We ran r2SCAN+rVV10 on the reaction Ge-H* + GaMe3 → Ge-Me* + GaHMe2 (ligand's swap with surface hydrogen) on Ge(100)-(2×1) with H-Ge-Ge-H surface dimers (surface supercell of 1.28 nm²) and found that its d(Ge–C) at the TS (bond formed) is 2.51 angstrom, its d(Ga–H) at the TS (bond formed) is 1.68 angstrom, its d(Ge–H) at the TS (bond cleaved) is 1.83 angstrom, its d(Ga–C) at the TS (bond cleaved) is 2.15 angstrom and its lower limit of the transition-state imaginary frequency is 169 cm⁻¹.